Calculated properties

Crystal	Space group	Case	Theory	Remark	Result
elemental silicon (Si)	-	substitutional C impurity neighboring a substitutional In impurity, charge 0, spin 1/2, about Cs symmetry, nucleus: Si with 4 Si at 2.34 to 2.36 Å, 2.34 Å from the atom with the most spin, mean of 2 alike	r2SCAN on HSE06 geometries	the cell is far too small for this state	N↑ − N↓ in the atom's Voronoi cell 0.023 electrons
the reaction Hf(CH3)2Cp2* → Hf(CH3)2(Cp)* + (Cp)* on Hf/N-terminated HfN(100)	-	-	harmonic transition-state theory on optB88-vdW//rev-vdW-DF2	the same calculation in rev-vdW-DF2 missed its lab check on barriers; the saddle is mainly another motion than the bond's breaking	log10 of the reverse rate constant in s⁻¹ at 300 °C, per site at unit coverages -11.6; log10 of the reactive uptake coefficient per gas-surface collision at T = 300 °C -2.2
hydroxylated cubic bixbyite In2O3(111) at a bridging OH coverage of 3.4 per nm²	-	band of the symmetric In-O stretch of OH bonded to three In (mixed with the In-O stretch of OH bonded to Hf and In; one mode per cell) at the reacting site after the step O-H* + HfCl4 → O-HfCl3* + HCl, 1.8 nm² cell	r2SCAN+rVV10	not checked against measurements; the product may have lower forms; less sure, as it couples to atoms that were held	out-of-plane IR intensity per cell 16 km/mol
amorphous HfO2 on amorphous InGaZn4O7	-	O vacancy (charge +2; 3.1 Å into the amorphous HfO2 from the interface; nearest its centre are O at 1.4 Å, Hf at 1.9 Å and O at 2.2 Å) in a stack	PBEsol on HSE06 geometries	atoms' shifts narrowly missed their lab check; one small model of the interface; includes a wider rearrangement of the stack	initial-state contribution to the defect-induced O 1s binding-energy shift ΔEB of an individual atom 3.4 Å from the defect center (algebraically lower of 2 distinct shifts at that distance) 0.16 eV; initial-state O 1s BE shift due to the defect for the atom with the higher of 2 distinct values 3.4 Å from its center 0.24 eV; initial-state Zn 2p binding energy shift due to the defect, for a single atom 3.6 Å from the defect centre 0.17 eV; initial-state Hf 4f binding energy shift due to the defect, for a single atom 3.7 Å from the defect centre 0.91 eV
bare CoSi2(111), ending in a Si-Co-Si trilayer	-	ordered monolayer of the amine C6H7N (R-NH2 → RNH2*, R = phenyl)	rev-vdW-DF2	this kind of calculation missed its lab check; at one density or more, not every molecule is bonded to the surface	preferred areal density based on per-molecule energy (3.28 versus 4.1) 3.28 molecules/nm²
cubic Y2O3	Ia-3	Ni on Y's site, charge +1, on the Y site with 6 O at 2.28 Å, atom: Y with 6 O at 2.22 to 2.33 Å, 4.0 Å from the defect	HSE06 ΔSCF on r2SCAN geometries	such values missed their lab check, which had only other elements	Y 3d core-level shift relative to the same site in the perfect crystal 0.31 eV; ΔEB(Y 3d) relative to the perfect-crystal Y site average 0.28 eV
gaseous CH2F2	-	name: difluoromethane	binary-encounter-Bethe (BEB) theory on G0W0 levels//ωB97X-D3(BJ)	not checked against measurements	peak position of the electron-impact ionization cross section 108 eV
a-InGaZnO4 obtained at a quenching rate of 3 K ps⁻¹	-	O atom (neighbours Ga at 1.82 Å (which has 4 O), Zn at 2.03 Å (4 O), In at 2.10 Å (6 O)), defect-free, quenched sample 5, 1 eV broadening, energy scale calibrated to ZnO's measured peak	LAK with a full core hole on r2SCAN geometries	such values missed their lab check; a learned potential made the glass	oxygen K-edge photoabsorption onset (defined by σ reaching 0.25 Mb) 532.21 eV; spectral centroid Ec of the oxygen K-edge absorption in the range 528 to 548 eV 538.39 eV; position of the 1st of 2 absorption peaks at the O K edge 534.1 eV; O K-edge XAS peak position (peak 2 of 2) 538.7 eV
nickel monoaluminide (NiAl)	#221	vacancy-mediated Ru diffusion, starting from Ru on Al's site and a vacancy of Al, whose lowest pair has Ru moved to Ni's site	optB86b-vdW on r2SCAN geometries	not checked against measurements; a lower, disordered structure isn't counted; an upper bound; activation energies built on it missed their lab check	activation energy for migration in three dimensions 2.04 eV; highest saddle-point energy for solute jumps, relative to the most stable solute–vacancy pair 1.13 eV
La on Mo's site in free-standing monolayer 2H-MoSe2	-	-	r2SCAN+rVV10	not checked against measurements	formation energy when neutral (from double-hcp La and bcc Mo) 1.19 eV
Al3GaP4	#215	Mn at an interstitial site, an ordered alloy	r²SCAN	-	nearest-neighbour Mn–P distance, charge state +2 2.40 Å; nearest-neighbour Mn–P distance, charge state +1 2.39 Å; nearest-neighbour Mn–P distance, charge state 0 2.37 Å
amorphous In-Ga-Zn-O (In:Ga:Zn = 2:3:1)	-	O atom (bonded to 2 In and 1 Ga; 3.35 Å from the defect) at an O vacancy (charge +2; the missing O was bonded to 1 In and 2 Ga; nearest metals Ga at 1.9 Å, Ga at 2.3 Å, In at 2.5 Å, In at 3.0 Å and Ga at 3.2 Å)	r²SCAN	not checked against measurements; a learned potential made the glass; without the cell's charged background, about 0.2 eV higher per unit of positive charge; with the core hole its sign may differ	initial-state O 1s binding energy relative to the average for oxygen in the defect-free film -0.51 eV; O 1s binding energy shift in the initial-state approximation, relative to the same atom without the defect -0.21 eV
AlHF(ads) → AlF(ads) + H(ads) on RuAl(110) with mixed Al/Ru termination	-	-	rev-vdW-DF2	this method missed its lab check; the top lies below the separated reactants or products	forward barrier Ea,fwd, referenced to the adsorbed reactant 0.03 eV
gaseous Cu(nacnac)(SMe2)⁻	-	doublet, in loosely held pieces, anion of: (dimethyl sulfide)(N,N'-dimethyl-2,4-pentanediiminato)copper	ωB97X-D3(BJ)	the ion is at best metastable	shortest Cu–N interatomic distance 1.993 Å; copper–sulfur distance 4.457 Å
monoclinic hafnium(IV) oxide	-	Si-for-Hf substitution neighboring a W-for-Hf substitution, net spin 1 μB at charge -1 and 2 μB at charge -2, in a metastable form at charge -1	HISS	may be a broken-symmetry spin state; a lower electronic state was found; such values missed their lab check	vertical absorption energy for exciting an electron from the defect at charge -2 to the conduction band 2.59 eV
AlTi2N	#194	Cd diffusing interstitially	RPBE on r2SCAN geometries	not checked against measurements	barrier to migration parallel to the (001) plane 0.33 eV; upper-bound activation energy for migration in three dimensions 10.49 eV; highest saddle-point energy along the Cd diffusion path relative to bulk Cd 3.38 eV
α-quartz germanium(IV) oxide	#152	P-for-Ge substitution neighboring the Ge vacancy, charge -1, C1 symmetry, local vibrational mode: the highest of 6 found about its light atoms, mainly a stretch of O-P	r²SCAN	its lab check passed, but had no case like this; further local modes may be missing	harmonic vibrational frequency 1285 1/cm; harmonic LVM frequency with one ¹⁶O located 1.46 Å from the defect P replaced by ¹⁸O 1244 1/cm
gallium monophosphide (GaP)	-	Ca-for-Ga substitution, in the growth that favours it most, with chemical potentials relative to the elements of -2.22 eV for Ca and -0.7 eV for Ga	r2SCAN with HSE06 band edges	not checked against measurements	formation energy (charge 0, Fermi level at VBM) 2.81 eV; formation energy (charge -1, Fermi level at VBM) 3.29 eV; formation energy (EF = Eg/2) 2.16 eV
the reaction SiI2N(CH3)2* → SiIN(CH3)2* + I* on Si/Ti-terminated C54-TiSi2(131) (axes a < b < c)	-	-	RPBE//rev-vdW-DF2	not checked against measurements; an adsorbate has partly split; a bond is so stretched that an adsorbate may be little more than its pieces	ΔE_rxn (species adsorbed separately) -1.39 eV
Zn7MgSe8	#216	O at an interstitial site, an ordered alloy	r²SCAN	-	QTAIM charge of the O atom with the defect in the 0 charge state -1.20 e; QTAIM charge of the O atom with the defect in the -2 charge state -1.40 e
bare Ru(0001)	-	loss peak (mostly the C-H stretch of CH3 bonded to N; the 3rd highest in wavenumber of 3 such) in the infrared difference spectrum (after less before, reacting groups only, field normal to the surface, 20 cm-1 line width) of the step NMe2* → NMe* + CH3* (earlier: NMe2 is adsorbed alone), 1.0 nm² cell	r2SCAN+rVV10	such values missed their lab check in r2SCAN+rVV10; the product may have lower forms	harmonic frequency 2775 1/cm
β-Si3N4(10-10) functionalized with NH2 at 4.5/nm² and NH at 4.5/nm²	-	band of the N-H stretch of NH bonded to two Si (2 modes per cell) at the reacting site after the step N-H* + HfCl4 → N-HfCl3* + HCl, 1.3 nm² cell	GGA-PBEsol	not checked against measurements; the product may have lower forms; rough, from few k-points	infrared intensity per cell, sum of the two in-plane polarizations 70 km/mol
hafnium zirconate (HfZrO4)	#7	F-for-O substitution, polar orthorhombic phase, Hf and Zr in alternate (001) planes, charge -1, at a 3-fold site of O, C1 symmetry, atom: the defect's F, with 2 Zr, 1 Hf and 4 O as neighbours	PBEsol at r2SCAN's lattice	-	Einstein frequency along the stiffest axis (all other atoms fixed) 414 1/cm
perovskite SrZrO3 with 1 Bi for Sr and 1 Li for Sr in 8 formula units	-	lowest arrangement found, stress-free, space group Pm, pseudocubic axes a ≤ b ≤ c, single domain at 0 K and fixed strain	GGA-PBEsol	not checked against measurements; the cell is polar, so this may be a frozen ferroelectric's response	differential permittivity along c averaged over fields from −1 to +1 MV/cm 46.9; induced polarization at 1 MV/cm in the stiffer direction along the c axis 3.91 μC cm⁻²; stored energy density at 1 MV/cm along c (stiffer field polarity) 1.94 J/cm³; ΔPc at 1 MV/cm (E ∥ c, softer sense) 4.21 μC cm⁻²; c-axis energy storage density (ESD) at 1 MV/cm for the softer polarity 2.14 J/cm³